1. orthorhombic Re3Ge7 (Cmcm), r2SCAN-relaxed structure, a < b < c: LAK + Boltzmann transport with a constant mean free path (remark: not checked against measurements) relative resistivity change in a transverse magnetic field (orbital effect, averaged over three axes, B times mean free path of 100 T nm) 1.3 %, relative resistivity change in a transverse magnetic field (orbital effect, averaged over three axes, B times mean free path of 1000 T nm) 77 %, longitudinal orbital MR ratio [ρ(B) − ρ(0)]/ρ(0) at Bℓ = 100 T nm, three-axis mean 0.090 %, longitudinal orbital MR ratio [ρ(B) − ρ(0)]/ρ(0) at Bℓ = 1000 T nm, three-axis mean 2.3 %
2. monoclinic Pd3Bi2S2 (C2/m), r²SCAN geometry, cell setting with c < b < a: r2SCAN + Boltzmann transport with a constant mean free path (remark: not checked against measurements) relative resistivity change in a transverse magnetic field (orbital effect, averaged over three axes, B times mean free path of 100 T nm) 1.6 %, relative resistivity change in a transverse magnetic field (orbital effect, averaged over three axes, B times mean free path of 1000 T nm) 48 %, longitudinal orbital MR ratio [ρ(B) − ρ(0)]/ρ(0) at Bℓ = 100 T nm, three-axis mean 0.79 %, longitudinal orbital MR ratio [ρ(B) − ρ(0)]/ρ(0) at Bℓ = 1000 T nm, three-axis mean 16 %
3. tetragonal Nb4CoSi (P4/mcc), geometry optimized at the r²SCAN level: HSE06 + Boltzmann transport with a constant mean free path (remark: not checked against measurements) relative resistivity change in a transverse magnetic field (orbital effect, averaged over three axes, B times mean free path of 100 T nm) 2.6 %, relative resistivity change in a transverse magnetic field (orbital effect, averaged over three axes, B times mean free path of 1000 T nm) 67 %, longitudinal orbital MR ratio [ρ(B) − ρ(0)]/ρ(0) at Bℓ = 100 T nm, three-axis mean 1.4 %, longitudinal orbital MR ratio [ρ(B) − ρ(0)]/ρ(0) at Bℓ = 1000 T nm, three-axis mean 29 %
4. niobium indium carbide MAX phase, geometry optimized at the r²SCAN level: PBEsol + Boltzmann transport with a constant mean free path (remark: not checked against measurements) relative resistivity change in a transverse magnetic field (orbital effect, averaged over three axes, B times mean free path of 100 T nm) 1.0 %, relative resistivity change in a transverse magnetic field (orbital effect, averaged over three axes, B times mean free path of 1000 T nm) 29 %, longitudinal orbital MR ratio [ρ(B) − ρ(0)]/ρ(0) at Bℓ = 100 T nm, three-axis mean 0.53 %, longitudinal orbital MR ratio [ρ(B) − ρ(0)]/ρ(0) at Bℓ = 1000 T nm, three-axis mean 13 %
5. tetragonal LaIr2Si2 (P4/nmm), geometry optimized at the r²SCAN level: r2SCAN+SOC + Boltzmann transport with a constant mean free path (remark: not checked against measurements) relative resistivity change in a transverse magnetic field (orbital effect, averaged over three axes, B times mean free path of 100 T nm) 0.92 %, relative resistivity change in a transverse magnetic field (orbital effect, averaged over three axes, B times mean free path of 1000 T nm) 27 %, longitudinal orbital MR ratio [ρ(B) − ρ(0)]/ρ(0) at Bℓ = 100 T nm, three-axis mean 0.14 %, longitudinal orbital MR ratio [ρ(B) − ρ(0)]/ρ(0) at Bℓ = 1000 T nm, three-axis mean 2.7 %
6. LiIrSn4 (I4/mcm), r2SCAN structure: LAK + Boltzmann transport with a constant mean free path (remark: not checked against measurements) relative resistivity change in a transverse magnetic field (orbital effect, averaged over three axes, B times mean free path of 100 T nm) 6.1 %, relative resistivity change in a transverse magnetic field (orbital effect, averaged over three axes, B times mean free path of 1000 T nm) 180 %, longitudinal orbital MR ratio [ρ(B) − ρ(0)]/ρ(0) at Bℓ = 100 T nm, three-axis mean 2.9 %, longitudinal orbital MR ratio [ρ(B) − ρ(0)]/ρ(0) at Bℓ = 1000 T nm, three-axis mean 33 %
7. Rb3Cu8S6 (C2/m), r2SCAN structure, axes b < c < a: r2SCAN+SOC + Boltzmann transport with a constant mean free path (remark: not checked against measurements) relative resistivity change in a transverse magnetic field (orbital effect, averaged over three axes, B times mean free path of 100 T nm) 1.7 %, relative resistivity change in a transverse magnetic field (orbital effect, averaged over three axes, B times mean free path of 1000 T nm) 47 %, longitudinal orbital MR ratio [ρ(B) − ρ(0)]/ρ(0) at Bℓ = 100 T nm, three-axis mean 1.3 %, longitudinal orbital MR ratio [ρ(B) − ρ(0)]/ρ(0) at Bℓ = 1000 T nm, three-axis mean 32 %
8. orthorhombic La3Pd4Zn4 (Immm), r2SCAN-relaxed structure, a < b < c: HSE06 + Boltzmann transport with a constant mean free path (remark: not checked against measurements) relative resistivity change in a transverse magnetic field (orbital effect, averaged over three axes, B times mean free path of 100 T nm) 3.6 %, relative resistivity change in a transverse magnetic field (orbital effect, averaged over three axes, B times mean free path of 1000 T nm) 79 %, longitudinal orbital MR ratio [ρ(B) − ρ(0)]/ρ(0) at Bℓ = 100 T nm, three-axis mean 1.6 %, longitudinal orbital MR ratio [ρ(B) − ρ(0)]/ρ(0) at Bℓ = 1000 T nm, three-axis mean 21 %
9. hexagonal Mg3Pd (P63/mmc), geometry optimized at the r²SCAN level: LAK + Boltzmann transport with a constant mean free path (remark: not checked against measurements) relative resistivity change in a transverse magnetic field (orbital effect, averaged over three axes, B times mean free path of 100 T nm) 2.9 %, relative resistivity change in a transverse magnetic field (orbital effect, averaged over three axes, B times mean free path of 1000 T nm) 46 %, longitudinal orbital MR ratio [ρ(B) − ρ(0)]/ρ(0) at Bℓ = 100 T nm, three-axis mean 1.7 %, longitudinal orbital MR ratio [ρ(B) − ρ(0)]/ρ(0) at Bℓ = 1000 T nm, three-axis mean 25 %
10. L21 Ni2TiSn, geometry optimized at the r²SCAN level: r2SCAN+SOC + Boltzmann transport with a constant mean free path (remark: not checked against measurements; the lattice has imaginary phonons at 295 K in one or more functionals) relative resistivity change in a transverse magnetic field (orbital effect, averaged over three axes, B times mean free path of 100 T nm) 0.52 %, relative resistivity change in a transverse magnetic field (orbital effect, averaged over three axes, B times mean free path of 1000 T nm) 35 %, longitudinal orbital MR ratio [ρ(B) − ρ(0)]/ρ(0) at Bℓ = 100 T nm, three-axis mean 0.12 %, longitudinal orbital MR ratio [ρ(B) − ρ(0)]/ρ(0) at Bℓ = 1000 T nm, three-axis mean 2.5 %
11. Rb2Au3 (Immm), r2SCAN structure, axes a < b < c: r2SCAN+SOC + Boltzmann transport with a constant mean free path (remark: not checked against measurements) relative resistivity change in a transverse magnetic field (orbital effect, averaged over three axes, B times mean free path of 100 T nm) 0.90 %, relative resistivity change in a transverse magnetic field (orbital effect, averaged over three axes, B times mean free path of 1000 T nm) 22 %, longitudinal orbital MR ratio [ρ(B) − ρ(0)]/ρ(0) at Bℓ = 100 T nm, three-axis mean 0.39 %, longitudinal orbital MR ratio [ρ(B) − ρ(0)]/ρ(0) at Bℓ = 1000 T nm, three-axis mean 8.2 %
12. MnP-type palladium monogermanide, at the r2SCAN equilibrium geometry, lattice constants ordered b < a < c: PBEsol + Boltzmann transport with a constant mean free path (remark: not checked against measurements) relative resistivity change in a transverse magnetic field (orbital effect, averaged over three axes, B times mean free path of 100 T nm) 1.3 %, relative resistivity change in a transverse magnetic field (orbital effect, averaged over three axes, B times mean free path of 1000 T nm) 32 %, longitudinal orbital MR ratio [ρ(B) − ρ(0)]/ρ(0) at Bℓ = 100 T nm, three-axis mean 0.61 %, longitudinal orbital MR ratio [ρ(B) − ρ(0)]/ρ(0) at Bℓ = 1000 T nm, three-axis mean 11 %
13. cubic LiAg2Ge (Fm-3m), geometry optimized at the r²SCAN level: r2SCAN+SOC + Boltzmann transport with a constant mean free path (remark: not checked against measurements) relative resistivity change in a transverse magnetic field (orbital effect, averaged over three axes, B times mean free path of 100 T nm) 0.44 %, relative resistivity change in a transverse magnetic field (orbital effect, averaged over three axes, B times mean free path of 1000 T nm) 20 %, longitudinal orbital MR ratio [ρ(B) − ρ(0)]/ρ(0) at Bℓ = 100 T nm, three-axis mean 0.40 %, longitudinal orbital MR ratio [ρ(B) − ρ(0)]/ρ(0) at Bℓ = 1000 T nm, three-axis mean 16 %
14. A15 Zr3Au (Pm-3n), geometry optimized at the r²SCAN level: HSE06 + Boltzmann transport with a constant mean free path (remark: not checked against measurements) relative resistivity change in a transverse magnetic field (orbital effect, averaged over three axes, B times mean free path of 100 T nm) 2.1 %, relative resistivity change in a transverse magnetic field (orbital effect, averaged over three axes, B times mean free path of 1000 T nm) 57 %, longitudinal orbital MR ratio [ρ(B) − ρ(0)]/ρ(0) at Bℓ = 100 T nm, three-axis mean 0.81 %, longitudinal orbital MR ratio [ρ(B) − ρ(0)]/ρ(0) at Bℓ = 1000 T nm, three-axis mean 9.5 %
15. cubic platinum(II,IV) oxide (Pm-3n), geometry optimized at the r²SCAN level: HSE06 + Boltzmann transport with a constant mean free path (remark: not checked against measurements) relative resistivity change in a transverse magnetic field (orbital effect, averaged over three axes, B times mean free path of 100 T nm) 1.3 %, relative resistivity change in a transverse magnetic field (orbital effect, averaged over three axes, B times mean free path of 1000 T nm) 31 %, longitudinal orbital MR ratio [ρ(B) − ρ(0)]/ρ(0) at Bℓ = 100 T nm, three-axis mean 0.42 %, longitudinal orbital MR ratio [ρ(B) − ρ(0)]/ρ(0) at Bℓ = 1000 T nm, three-axis mean 5.4 %
16. cubic Laves phase Al2La (Fd-3m), geometry optimized at the r²SCAN level: HSE06 + Boltzmann transport with a constant mean free path (remark: not checked against measurements) relative resistivity change in a transverse magnetic field (orbital effect, averaged over three axes, B times mean free path of 100 T nm) 1.8 %, relative resistivity change in a transverse magnetic field (orbital effect, averaged over three axes, B times mean free path of 1000 T nm) 43 %, longitudinal orbital MR ratio [ρ(B) − ρ(0)]/ρ(0) at Bℓ = 100 T nm, three-axis mean 0.65 %, longitudinal orbital MR ratio [ρ(B) − ρ(0)]/ρ(0) at Bℓ = 1000 T nm, three-axis mean 13 %